formula, symmetry, functional, result
NaIn₂SbO₆, R3, r2SCAN with spin–orbit coupling, VB spin splitting 4 meV; spin-orbit-induced spin splitting in the conduction band 0.00 meV
CaIrIn4, Cmcm, r2SCAN meta-GGA, average Bader charge of Ca 1.39 e; average Bader charge of Ir -1.53 e; average Bader charge of In 0.03 e
Sc₃As, Cmcm, r2SCAN meta-GGA, bulk modulus B0 76 GPa
CaGeO₃, C2/c, r2SCAN meta-GGA, germanium electric field gradient (Vzz) -12.2 ×10²¹ V/m²; germanium electric field gradient (EFG) asymmetry parameter 0.50; size of the Ge NMR quadrupolar coupling CQ 58.0 MHz; position of the highest-frequency peak in the germanium NQR spectrum 9.47 MHz